DFT results

Crystal & Space group & Functional & Remark & Mixing enthalpy with respect to I4/mcm InTe and I4/mcm AlTe [meV per atom] \\
\hline
AlInTe2 & I222 & HISS & doubtful: the cell and its end members may not have kept one structure & 9.640 \\